Simulation summary

Ba$_{2}$CaB$_{2}$Se$_{3}$S$_{3}$ (P1)
functional: HSE06
mean nearest-neighbour distance of Se: 1.955 Å

LaPd$_{2}$SbP(100) surface (P4/nmm), 4.5 Å thick
functional: PBEsol
surface formation energy: 0.98 J/m²